MACE-MPA-0 (machine-learned potential) gives ErOH (F-43m, no. 216) (remark: without LO-TO splitting) a highest optical phonon frequency at Γ of 998 cm⁻¹.